Compound; Case; Functional; Ruthenium-oxygen distance in the activated complex (bond being broken) [angstrom]; Magnitude of the imaginary vibrational wavenumber at the saddle point, slab kept rigid [cm^-1]; net Bader charge of the adsorbate at the transition state [e]; Zero-point energy correction to the forward activation energy [eV]
*RuOF4 → *RuF4 + *O on CO*-precovered Ru(0001), 7.9 CO* nm⁻²; 1.02 nm² cell; rev-vdW-DF2; 2.68; 44; -1.74; -0.01